DFT results

[transition-state theory on rev-vdW-DF2//r2SCAN+rVV10] methylated amorphous SiO₂ as a model for SiOCH, with 2.8 Si–CH₃ nm⁻² and 1.4 OH nm⁻², methoxytrimethylsilane adsorbed, in-plane cell area 1.45 nm² (remark: not checked against measurements; one patch of a glass that a learned potential made; the slab may have a lower form): Arrhenius activation energy for molecular desorption (250 °C) = 0.74 eV, lg(k_des/s⁻¹), molecular desorption, T = 150 °C = 9.3, lg(k_des/s⁻¹), molecular desorption, T = 250 °C = 11.0, lg(k_des/s⁻¹), molecular desorption, T = 350 °C = 12.2, lg(k_des/s⁻¹), molecular desorption, T = 450 °C = 13.0